DFT results

rev-vdW-DF2//r2SCAN+rVV10 predicts that the reaction Hf* + 4 F* + 3 Sn(acac)2(g) → Hf vacancy + HfF(acac)3(g) + 3 SnF(acac)(g) at a top Hf atom (originally bonded to 6 F) on (1̄11) facet of HfF₄ (1.78 nm² surface cell) (remark: r2SCAN+rVV10 missed its lab check on which materials etch) has an energy of the overall reaction per atom removed of 1.57 eV.
rev-vdW-DF2//r2SCAN+rVV10 predicts that the reaction Zr* + 4 F* + 3 C2H6(g) → Zr vacancy + ZrF(C2H5)3(g) + 3 HF(g) at a top Zr atom (originally bonded to 6 F) on amorphous ZrF₄ (1.39 nm² surface cell) (remark: r2SCAN+rVV10 missed its lab check on which materials etch; one site of one small amorphous model) has an energy of the overall reaction per atom removed of 9.85 eV.
RPBE//r2SCAN+rVV10 gives the reaction Al* + 3 F* + 3 Hacnac(g) → Al vacancy + Al(acnac)3(g) + 3 HF(g) (acnac = 4-iminopent-2-en-2-olate) at a top Al atom (originally bonded to 5 F) on α-AlF₃(011̄2) at the pentacoordinated surface site (1.92 nm² surface cell) (remark: r2SCAN+rVV10 missed its lab check on which materials etch) an energy of the overall reaction per atom removed of 3.80 eV.
r2SCAN+rVV10 gives the etch reaction CuCl(s) + 2 PMe3(g) → CuCl(PMe3)2(g) of CuCl(s) in F-43m an energy of the overall reaction per atom removed of -0.94 eV.
rev-vdW-DF2//r2SCAN+rVV10 predicts that the reaction Hf* + 4 F* + NMe3(g) → Hf vacancy + HfF4(NMe3)(g) at a top Hf atom (originally bonded to 6 F; already out on the surface, 6.3 Å from its lattice site) on fluorinated (1̄11)-oriented slab of monoclinic HfO₂ with 18.3 × 10¹⁴ fluorine atoms per cm² (for a reconstructed variant of the surface, lateral cell area 1.31 nm²) (remark: not checked against measurements; the surface has many rebuilt forms, and lower ones may exist; the surface is metastable, as it has a lower form) has an energy of the overall reaction per atom removed of 0.91 eV.
r2SCAN+rVV10 predicts that the reaction Sn* + 4 F* + 2 CF3COOH(g) → Sn vacancy + SnF2(CF3COO)2(g) + 2 HF(g) at a top Sn atom (originally bonded to 6 F) on SnF4(001) (1.65 nm² cell) (remark: this method missed its lab check on which materials etch) has an energy of the overall reaction per atom removed of 4.22 eV.
rev-vdW-DF2//r2SCAN+rVV10 predicts that the etch reaction LaF3(s) + 3 Hacnac(g) → La(acnac)3(g) + 3 HF(g) (acnac = 4-iminopent-2-en-2-olate) of LaF₃(s) in P-3c1 (remark: only r2SCAN+rVV10 has a lab check's verdict) has an energy of the overall reaction per atom removed of 4.60 eV.
r2SCAN+rVV10 predicts that the reaction Sn* + 4 F* + 4 iPrOH(g) → Sn vacancy + Sn(OiPr)4(g) + 4 HF(g) at a top Sn atom (originally bonded to 5 O and 1 F) on fluorinated rutile SnO2(110), with 9.3 F per nm² (1.29 nm² cell) (remark: this method missed its lab check on which materials etch; sensitive to the slab's thickness) has an energy of the overall reaction per atom removed of 6.95 eV.
rev-vdW-DF2//r2SCAN+rVV10 gives the reaction Mn* + 2 Cl* + 2 NMe3(g) → Mn vacancy + MnCl2(NMe3)2(g) at a top Mn atom (originally bonded to 5 Cl) on (101̄4) facet of MnCl₂ (1.58 nm² surface cell) (remark: not checked against measurements) an energy of the overall reaction per atom removed of 0.23 eV.
RPBE//r2SCAN+rVV10 predicts that the reaction Ti* + 4 F* + 2 Ga(NMe2)3(g) → Ti vacancy + TiF2(NMe2)2(g) + 2 GaF(NMe2)2(g) at a top Ti atom (originally bonded to 4 O and 2 F) on fluorinated anatase TiO₂(101) at 10.3 F/nm² (1.16 nm² surface cell) (remark: r2SCAN+rVV10 missed its lab check on which materials etch) has an energy of the overall reaction per atom removed of 1.32 eV.
RPBE//r2SCAN+rVV10 gives the etch reaction GaF3(s) + 3 Hdmae(g) → Ga(dmae)3(g) + 3 HF(g) (dmae = 2-dimethylaminoethoxide) of bulk GaF3 in R-3c (remark: only r2SCAN+rVV10 has a lab check's verdict) an energy of the overall reaction per atom removed of 1.66 eV.
rev-vdW-DF2//r2SCAN+rVV10 predicts that the reaction La* + 3 Cl* + HBr(g) → La vacancy + LaCl2Br(g) + HCl(g) at a top La atom (originally bonded to 8 Cl) on (101̄0) facet of LaCl₃ (1.96 nm² surface cell) (remark: r2SCAN+rVV10 missed its lab check on which materials etch) has an energy of the overall reaction per atom removed of 4.47 eV.
ωB97M-V//r2SCAN+rVV10 predicts that the reaction Sr* + 2 F* + 2 HNMe2(g) → Sr vacancy + Sr(NMe2)2(g) + 2 HF(g) at a top Sr atom (originally bonded to 7 F) on SrF2(111) (1.29 nm² cell) (remark: r2SCAN+rVV10 missed its lab check on which materials etch) has an energy of the overall reaction per atom removed of 10.31 eV.
r2SCAN+rVV10 predicts that the reaction Ca* + 2 F* + HCOOH(g) → Ca vacancy + CaF(HCOO)(g) + HF(g) at a top Ca atom (originally bonded to 7 F) on (111) facet of CaF₂ (1.52 nm² surface cell) (remark: this method missed its lab check on which materials etch) has an energy of the overall reaction per atom removed of 6.12 eV.
r2SCAN+rVV10 predicts that the etch reaction PdCl2(s) + H2O(g) → PdCl(OH)(g) + HCl(g) of bulk PdCl2 in Pnnm (remark: another spin state is close in energy) has an energy of the overall reaction per atom removed of 3.79 eV.
r2SCAN+rVV10 gives the etch reaction CuCl2(s) + 2 CNCH3(g) → CuCl2(CNCH3)2(g) of CuCl₂(s) in C2/m an energy of the overall reaction per atom removed of -0.21 eV.
HSE06-D3(BJ)//r2SCAN+rVV10 gives the reaction Mg* + 2 F* + 2 Htfac(g) → Mg vacancy + Mg(tfac)2(g) + 2 HF(g) (tfac = trifluoroacetylacetonate) at a top Mg atom (originally bonded to 5 F) on MgF2(110) (1.58 nm² cell) (remark: r2SCAN+rVV10 missed its lab check on which materials etch) an energy of the overall reaction per atom removed of 4.21 eV.
ωB97M-V//r2SCAN+rVV10 predicts that the etch reaction ScF3(s) + H2O(g) → ScF2(OH)(g) + HF(g) of ScF₃(s) in Pm-3m (remark: only r2SCAN+rVV10 has a lab check's verdict) has an energy of the overall reaction per atom removed of 4.34 eV.